Simulation summary

formula; method; length of the reacting Ga–C bond in the first reactant [Å]; Mayer bond order in reactant 1 of the Ga–C bond involved in the reaction; q(Ga) (Hirshfeld, reactant 1) [e]; r(H-I) for the reacting bond of reactant 2 [Å]; BO_Mayer(H–I) of the reacting bond in reactant 2
gas-phase formation of GaI₃ and CH₄ from Ga(CH₃)I₂ and HI by protonolysis; ωB97X-D3(BJ); 1.95; 1.09; 0.40; 1.61; 0.99